Simulation summary

1. NiRe₂O₈ (nickel rhenium oxide) (C2/m, monoclinic): r²SCAN+U+rVV10 other spins edge below the valence band top 0.17 eV, other spins edge above the conduction band bottom 0.16 eV